First-principles data

[r2SCAN] La2Pd7PtAl6 (Pm): average distance d_avg from Pt to the 4 nearest atoms = 2.614 angstrom, average distance d_avg from Pd to the 4 nearest atoms = 2.576 angstrom
[r²SCAN+rVV10] PtSiS3 (C2/m): average distance d_avg from Pt to the 4 nearest atoms = 2.323 angstrom